We ran the study of a defect (r2SCAN+rVV10, along one configuration coordinate) on beryllium replacing aluminum in orthorhombic AlTeI (No. 62) and found that its full width at half maximum of the defect emission at room temperature is 0.37 eV and its Huang-Rhys factor of the defect is 18.0.